DFT results

compound	system	theory	intrinsic atomic orbital charge on Pt [e]	mean intrinsic atomic orbital charge per Cl ligand [e]	mean intrinsic atomic orbital charge per hydroxide ligand [e]	intrinsic atomic orbital charge on the most positive H [e]
[PtCl₂(OH)₄]2- (solvent: water)	geometry: octahedral, multiplicity: 1	ωB97M-V/SMD//B3LYP-D4 with no outer waters	1.56	-0.61	-0.59	0.374